DFT results

| Crystal | Symmetry | System | Functional | Result |
|---|---|---|---|---|
| Cu₂CdGeSeS₃ | No. 8 | - | MACE-MPA-0 (machine-learned potential) | mean atomic volume 21 Å3/atom |
| VCo₃Se₄ | No. 215 | arsenic atom occupying a selenium lattice site (As_Se), 25% As doping | BEEF-vdW | calculated energy gap between occupied and unoccupied states 0.000 eV |
| SrTiF5 | C2/c | Zr substituting for Ti, 1 in 4 | DFT-PBEsol | net spin magnetization integrated over the cell 4 Bohr magnetons; maximum site-projected spin moment 0.998 Bohr magnetons |
| ScZr₄N₅ | No. 87 | (110) surface, t_film = 15.2 Å | DFT (r2SCAN) | D(E) averaged from about 0.2 eV below to about 0.2 eV above EF 0.300 states/eV per atom |
| Mg3YSc3 | P63/m | (0001) surface, 5.2 Å film | DFT (r2SCAN) | WF 3.6 eV |
| PdTl₂Br₂Cl₄ | No. 139 | (101) surface, t_film = 11.3 Å | DFT-PBEsol | conduction band minimum below the vacuum level 5.9 eV |
| CeCoGe₃ | No. 107 | (100) surface, t_film = 6.4 Å | DFT-PBEsol | net magnetic moment μ 0.1 Bohr magnetons per atom |
| SrZnO₂ | No. 166 | - | DFT-PBEsol | K0 67 GPa |
| Mg₄Cu₂Zn | No. 166 | - | hybrid DFT (HSE06) | calculated VBM–CBM gap 0.0 eV |
| InAl4Sb5 | I-4m2 | (100) surface, 8.8 Å film | hybrid DFT (HSE06) | surface formation energy 0.6 J m⁻² |
| BaCoSi | P4/nmm | (100) surface, 3.9 Å film | DFT (r2SCAN) | surface formation energy 1.0 J m⁻² |
| chalcopyrite CuGaS2 | I-42d | Pt substituting for Ga, 1 in 8 | PET-OMat-S (machine-learned potential) | substitution energy 2.2 eV |